DFT results

r2SCAN+rVV10 gives K2Sc2ZrS6 in C2/m an average QTAIM atomic volume of K of 21.2 Å³, an average QTAIM atomic volume of Sc of 10.1 Å³, an average QTAIM atomic volume of Zr of 12.3 Å³ and an average QTAIM atomic volume of S of 31.3 Å³.